Calculated properties

Q: What does r2SCAN ΔSCF on r2SCAN+rVV10 geometries give for a surface Zn atom (bonded to 3 O, and to O of the adsorbate; level with the adsorbate-free surface's top heavy atom; one of 2 alike) beside reacted hexafluoroacetylacetone (enol) (split into C5HF6O2 (on Zn) and H (on O)) on clean wz-ZnO(10-10) surface (coverage 0.75 per nm²) (remark: its lab check passed, but had no case like this; its calibration, in a metal, may not carry over; other products may be lower)?
A: The Zn 2p3/2 binding energy (referenced to the vacuum level of the adsorbate-free surface, calibrated to one measured line) is 1026.32 eV.